{"formula": "AlMe2(OiPr) adsorbed on α-quartz SiO2(0001) with 9.7 geminal silanols per nm²", "case": "coverage 0.70 per nm², intact", "xc": "rev-vdW-DF2//r2SCAN+rVV10", "remark": "the same calculation in r2SCAN+rVV10 missed its lab check; counts from the monomer, though the vapour can be largely dimers", "adsorption energy (negative if bound) [eV]": -1.36}
{"formula": "a-InGaZnO4", "case": "O atom (neighbours Ga at 1.91 Å (which has 5 O), Zn at 2.01 Å (4 O), In at 2.17 Å (5 O), In at 2.21 Å (5 O); 2.6 Å from the defect) at an O vacancy (charge +2; the missing O was bonded to 2 In, 1 Ga and 1 Zn; nearest metals In at 2.3 Å, Zn at 2.4 Å, In at 2.5 Å, Ga at 2.8 Å and Zn at 3.3 Å), 1 eV broadening, energy scale calibrated to ZnO's measured peak", "xc": "r2SCAN with half a core hole", "remark": "not checked against measurements; a learned potential made the glass", "peak cross-section of the O K-edge absorption (1st of 2 peaks) [Mb]": 1.32, "peak cross-section of the O K-edge absorption (2nd of 2 peaks) [Mb]": 1.01}